Calculated properties

Within r2SCAN+rVV10, the hexagonal BN (0001)/cubic C (111) interface is found to have a minimum interfacial distance of 1.89 Å. Mo<sub>2</sub>C (111) with a Nb (110) overlayer was studied in r2SCAN+rVV10, where its interfacial separation equals 1.39 Å. the a-Ti<sub>0.7</sub>Al<sub>0.3</sub>O<sub>1.35</sub>N<sub>0.34</sub>/GaN heterojunction was studied in dielectric-dependent PBE0 (remark: a learned potential made the glass), where its theoretical dielectric film band gap (E<sub>g</sub>) equals 3.797 eV. Pd(111) on NaTaO3(001) (orthorhombic perovskite structure) was studied in r2SCAN+rVV10 with HSE06 band edges, where its E<sub>c</sub> − E<sub>F</sub> at the interface equals 0.84 eV. Within r2SCAN+rVV10, I4/mcm TiSb2(112) on Cmc21 Mg2PN3(100) (remark: this method failed a lab check: work of separation) is found to have an ideal work of separation of 1.31 J m⁻². oxygen substituted for arsenic or phosphorus at the interface between In<sub>0.5</sub>Ga<sub>0.5</sub>P and the GaAs(001) substrate (impurity sheet density 1.56×10¹⁴ cm⁻²) was studied in r2SCAN, where its ΔE<sub>seg</sub> (GaAs bulk → interface) equals -0.57 eV, its ΔE<sub>seg</sub> (In<sub>0.5</sub>Ga<sub>0.5</sub>P bulk → interface) equals -0.01 eV and its partitioning energy (bulk In<sub>0.5</sub>Ga<sub>0.5</sub>P minus bulk GaAs) equals -0.56 eV. the 2D heterostructure PtSeTe/Mo<sub>x</sub>W<sub>1−x</sub>S<sub>2</sub> (x = 0.5) was studied in r2SCAN+rVV10 with HSE06 band edges (remark: this method failed a lab check: barrier for holes), where its valence-band offset (bottom layer minus the top layer) equals -1.149 eV. Within r2SCAN+rVV10 with HSE06 band edges, Pm-3m CoAl(100) on Fm-3m GeTe(100) (remark: this method failed a lab check: a barrier's change between two metals on one substrate) is found to have an E<sub>c</sub> − E<sub>F</sub> at the interface of 0.35 eV and an E<sub>F</sub> − E<sub>v</sub> at the interface of -0.07 eV. Within r2SCAN+rVV10 with HSE06 band edges, orthorhombic MgB<sub>7</sub> (001) covered by cubic HfRu (111) (remark: this method failed a lab check: a barrier's change between two metals on one substrate) is found to have an E<sub>c</sub> − E<sub>F</sub> at the interface of 0.95 eV and an E<sub>F</sub> − E<sub>v</sub> at the interface of 1.20 eV. Within r2SCAN+rVV10 with HSE06 band edges, tetragonal SnO<sub>2</sub> (100) covered by cubic Ta (110) (remark: this method failed a lab check: a barrier's change between two metals on one substrate) is found to have an E<sub>c</sub> − E<sub>F</sub> at the interface of -0.56 eV and an E<sub>F</sub> − E<sub>v</sub> at the interface of 3.41 eV. Within r2SCAN with HSE06 band edges, a ZrRu contact to α-Ga<sub>2</sub>O<sub>3</sub> (0001) (remark: this method failed its lab check) is found to have an E<sub>c</sub> − E<sub>F</sub> at the interface of 0.04 eV and an E<sub>F</sub> − E<sub>v</sub> at the interface of 4.58 eV. the orthorhombic YScO<sub>3</sub> (110)/monoclinic Nb<sub>2</sub>O<sub>5</sub> (100) heterojunction was studied in r2SCAN+rVV10 with HSE06 band edges, where its valence-band offset (film minus the substrate) equals 0.76 eV and its conduction-band offset (film minus the substrate) equals 2.96 eV.